Computed values

| crystal | space group | case | method | remark | result |
|---|---|---|---|---|---|
| amorphous phase of In-Ga-Zn-O with 1:3:6 cation stoichiometry | - | O atom (bonded to 2 Ga and 2 Zn; to 2 Ga and 1 Zn without the defect; 3.19 Å from the defect) at interstitial H (charge +1; as a hydroxyl; nearest metals Ga at 2.4 Å, Ga at 2.5 Å, Zn at 2.6 Å, Zn at 2.7 Å and Ga at 2.9 Å) | r²SCAN | not checked against measurements; a learned potential made the glass; without the cell's charged background, about 0.2 eV higher per unit of positive charge; with the core hole its sign may differ | initial-state O 1s core-level binding energy shift relative to the O average in the defect-free film 0.14 eV; initial-state O 1s core-level binding energy shift relative to the same atom in the defect-free structure 0.02 eV |
| hydroxylated (111) surface of bixbyite-type In₂O₃ with a bridging OH coverage of 3.4 nm⁻² | - | C atom (in C12H33HfN4; bonded to 3 H and N; C-N 1.46 Å; one of 3 alike) of reacted Hf(NEtMe)4 (turned into C12H33HfN4 (with H from the slab, on O)), 0.56 nm⁻² coverage | r2SCAN+rVV10 | other products may be lower | smallest bond length d(C–H) 1.09 Å; length of the longest carbon–hydrogen bond 1.10 Å; height z (z = 0 at the top heavy atom of the adsorbate-free surface) 2.5 Å |
| the second intermediate in the aqueous cleavage of the Ga-O bond of Ga(OH)2(H2O)-OSi(OH)3 (a cluster model of a silicate of Ga) by H2O2 (keeping its O-O bond) | - | 3 further explicit waters, etchant at 1 mol/L, a path on which the metal first binds the new group; at this point: with the bond whole and a new group other than water on the metal | B3LYP-D4/C-PCM | - | Ga–O(leaving group) distance 1.828 Å |
| reaction Mo(N(CH3)2)4* + H* → Mo(N(CH3)2)3* + HN(CH3)2* on Mo/Si-terminated tetragonal MoSi2(110) | - | - | harmonic transition-state theory on RPBE//rev-vdW-DF2 | the saddle is only one stage's, and another may be higher; DFT didn't follow the whole path | 200 °C forward rate constant per site at unit coverages, log10(k/s⁻¹) 0.0; 300 °C forward rate constant per site at unit coverages, log10(k/s⁻¹) 2.2; 400 °C forward rate constant per site at unit coverages, log10(k/s⁻¹) 3.9; log10 kb (s⁻¹ per site, unit coverages) at 300 °C -12.0 |
| HCO adsorbed on Si-terminated ZrSi₂(021) (axes c < a < b) | - | - | rev-vdW-DF2 | - | shortest adsorbate-to-substrate C–Si bond distance 1.87 Å; shortest adsorbate-to-substrate C–Zr bond distance 2.50 Å; shortest adsorbate-to-substrate O–Zr bond distance 2.18 Å; r(C–H) within the adsorbate 1.11 Å; r(C–O) within the adsorbate 1.29 Å |
| B4 ZnO | - | H interstitial defect neighboring substitutional Sn on the Zn site, μ_tot(q = +2) = 1 μB, μ_tot(q = +1) = 0 μB | HISS | one charge is never the lowest (negative U); the pair isn't bound at some charges; such values missed their lab check | relaxation energy in charge state +2, from the equilibrium geometry of charge state +1 0.97 eV; HR factor, q = +2, starting at the q = +1 geometry 29; effective vibrational energy ħΩ of the charge +2 state along the +2/+1 configuration coordinate 29 meV; relaxation energy in charge state +1, from the equilibrium geometry of charge state +2 1.02 eV; HR factor, q = +1, starting at the q = +2 geometry 29; effective vibrational energy ħΩ of the charge +1 state along the +2/+1 configuration coordinate 31 meV |
| bare Mo(110) | - | ordered monolayer of the thiol C6HF5S (R-SH → RS* + ½ H2, R = pentafluorophenyl) | r2SCAN+rVV10 on rev-vdW-DF2 geometries | not checked against measurements; a small difference, which magnifies errors | reaction energy ΔEr per molecule inserted into the monolayer (from 3.58 to 4.09 molecules/nm², negative if downhill) -3.0 eV |
| the aqueous oxidation of the Si-Si bond of SiH2-SiH2 in the ring SiH2(SiH2)5 (a cluster model of amorphous silicon) by H2O2 | - | 3 further explicit waters, etchant at 1 mol/L, multistep oxidation | r2SCAN-D4/SMD//B3LYP-D4 | this method missed its lab check | Gibbs energy of activation at 25 °C taken as the largest increase from the reactants or any preceding minimum 89.5 kJ mol⁻¹; log10 of the reaction rate per bond in 1/s from the Eyring equation at 25 °C with 1 M etchant -2.9 |
| transfer of one hydrogen atom from Ni(CH₂CHCH₂)₂* to the surface, leaving Ni(CH₂CHCH₂)(CH₂CHCH)*, on NiAl(110) (Al/Ni-terminated, 2.1 preadsorbed CH₂CHCH₂/nm²) | - | surface cell area 0.94 nm² | RPBE//rev-vdW-DF2 | any barrier to entering the layer is left out | energy of the activated complex relative to the reactant in the gas phase 1.60 eV |
| wurtzite GaN | P63mc | interstitial Mo, charge +2, spin 1, about Cs symmetry | DD-PBE0 on HSE06 geometries | - | summed spin population Σρ(Ga) 0.12 electrons; summed spin population Σρ(Mo) 1.45 electrons; summed spin population Σρ(N) 0.43 electrons |
| Mg-doped polar orthorhombic HfO₂ (Pca2₁) with Mg on 6.25% of cation sites and charge-compensating vacancies on 3.12% of O sites | - | (111) film, in-plane biaxial strain 0%, a single quasi-random Hf₃₀Mg₂O₆₂ configuration, best (lowest) unconstrained path found for reversing P in 32 f.u. | GGA-PBEsol | not checked against measurements | polarization switching barrier 36.2 meV per formula unit |
| gaseous Co(acac)(C2H4) | - | name: (acetylacetonato)(ethylene)cobalt | binary-encounter-Bethe (BEB) theory on Hartree-Fock orbitals with an ωB97M-V threshold | not checked against measurements | maximum total electron-impact ionization cross section 21.2 Å²; electron energy E_max at peak ionization cross section 88 eV |
| α-Ge | - | Si substitutional neighboring a N substitutional, ground-state structure at each charge state q | r²SCAN | - | V_rel (q = +1, EF = VBM) -27.5 Å3; relaxation volume ΔV_rel of the +1 charge state, Fermi energy at the conduction band edge -20.1 Å3; rate of change of the formation energy with equibiaxial tensile strain in (001), charge +1, Fermi level at the top of the valence band 161 meV/%; strain derivative of the defect formation energy for uniaxial stress along [110] (tensile strain positive), charge state +1, EF at the VBM, minimum over defect orientations 73 meV/%; max ∂E_form/∂ε for [110] uniaxial stress, tension positive, maximum taken over orientations, charge state q = +1, εF = VBM 85 meV/% |
| As2Se3 | C2/m | Ba on As's site, on the 4i site with 6 Se neighbours at a mean 2.68 Å | r2SCAN+rVV10 with HSE06 band edges | this method missed its lab check | most positive stable charge state 1 e; q_min (lowest stable charge state) -1 e |
| cubic PtAl | P2₁3 | suspended (100)-oriented film, 1.22 nm in thickness,, thickness 10 atomic layers, each face terminated by Al and Pt and cut 0.92 Å above the subsurface Al/Pt layer, ordered F adatoms on the top face only, areal density 4.2 nm⁻² | RPBE on rescaled r2SCAN geometries | not checked against measurements | energy of adsorption per fluorine atom from 1/2 F₂, negative when bound, neglecting zero-point vibrations -3.76 eV |
| initially bare InP(110), after adsorbing 16.3 Br per nm² | - | removal of one surface atom as InBr2(g), 1.47 nm² cell | rev-vdW-DF2//r2SCAN+rVV10 | not checked against measurements; a lower structure may exist; a rebuilt layer, which a real surface needn't reach; an upper bound | E_rem, lowest value among the sites found, any ligands sourced from the surface 2.63 eV |
| RhCl(CO)2 adsorbed on Rh(211) precovered with 7.5 CO per nm² | - | 1.07 nm² cell | RPBE//rev-vdW-DF2 | the same calculation in rev-vdW-DF2 missed its lab check on clean surfaces; an adsorbed state may be short-lived; it may split as it lands | shift in adsorption energy vs. the clean surface (positive if weaker) 1.80 eV |
| monoclinic ZrO₂ | P2₁/c | substitutional Y on the Zr site neighboring substitutional N on the O site, defect charge +1, S = 1/2, O position (3 × Zr, d_avg = 2.09 Å), ~C1 point symmetry | DD-PBE0 on HSE06 geometries | - | summed spin population Σρ(N) 0.77 electrons; summed spin population Σρ(O) 0.22 electrons; summed spin population Σρ(Y) 0.00 electrons; summed spin population Σρ(Zr) 0.01 electrons |
| the aqueous cleavage of the Si-O bond of SiH2(GeH3)-OH (a cluster model of SiGe) by water | - | 3 further explicit waters, in pure water, an alternative to the lowest path found, direct path with no adduct | ωB97M-V/C-PCM//B3LYP-D4 | this method missed its lab check | Gibbs energy of activation at 25 °C taken as the largest increase from the reactants or any preceding minimum 98.8 kJ mol⁻¹ |
| ferroelectric orthorhombic HfO₂ | - | substitutional C on the O site, O site surrounded by 4 Hf atoms averaging 2.18 Å away, m_tot(q = +5) = 1 μB, m_tot(q = +4) = 0 μB | HISS + one-dimensional multiphonon theory with HSE06 coupling | it has rearranged away from the named sites; one charge is never the lowest (negative U); an unsure charge correction; a lower structure may be missing; the repulsion is overstated; such values missed their lab check badly, and real capture can be far faster | hole-capture cross section of the +4 charge state at room temperature, direct multiphonon process 1.5e-21 cm² |
| isolated Nb adatom at the A-type step (square microfacet) of Ag(111) | - | - | transition-state theory on r2SCAN+rVV10 | this method missed its lab check on barriers; the adatom is metastable, as it's lower once it enters or rearranges the surface | Γ_hop per path for step descent at 25 °C 11 s⁻¹; Γ_hop per path for step descent at 100 °C 1900 s⁻¹; Γ_hop per path for step descent at 250 °C 710000 s⁻¹; Γ_hop per path for step descent at 400 °C 1.9e+07 s⁻¹ |
| amorphous Ga2O3 | - | O atom (bonded to 3 Ga at 1.83 to 2.01 Å) (the higher in coupling of 2 such), defect-free, quenched sample 8 | LAK on r2SCAN geometries | such values missed their lab check; a learned potential made the glass | ¹⁷O quadrupole coupling constant (C_Q) 4.75 MHz |
| gas-phase dissociation BBr3(NHMe2)⁻ (in loosely held pieces) → BBr3⁻ + HNMe2 | - | - | ωB97M-V//ωB97X-D3(BJ) | not checked against measurements | dissociation energy at 0 K 1.07 eV |
| intermediate in the aqueous cleavage of the Si-O bond of Si(NH2)3-OSiH3 (a cluster model of silicon oxynitride) by OH⁻ with N(CH3)4⁺ | - | 3 further explicit waters, etchant at 1 mol/L, its parts already together, associative path; at this point: adduct | ωB97M-V/SMD//B3LYP-D4 | - | bond order (Wiberg) of the Si–O linkage to the departing fragment 0.50; IAO atomic charge at the Si centre 1.73 e; leaving-oxygen IAO charge -1.04 e |